Computed values

formula & space group & system & theory & lower vibrational energy ħω of O perpendicular to the migration path (host atoms fixed) [meV] & ħω of O (stiffer of two modes perpendicular to the path, fixed host) [meV] \\
\hline
wolfram (W) & Im-3m, no. 229 & oxygen diffusing interstitially, O in 5-fold W coordination at the rate-determining saddle point for three-dimensional diffusion & DFT (r2SCAN) & 57 & 106 \\